DFT results

Calculations on GdCu8Mg3InSi3Te4Se12 (Pm) with DFT-r2SCAN (remark: the magnetic order is undecided) yield a magnetic moment of 0.22 μB/atom. With DFT-r2SCAN, we obtain for BeAl2C2 (R3m) a magnetic moment of 0.00 μB/atom. Calculations on La21Ga20 (Cmmm) with r2SCAN+rVV10 yield a calculated band gap of 0.00 eV. Calculations on Sn3Ta5O15 (Pc) with DFT-r2SCAN yield a formation energy of -2.58 eV/atom.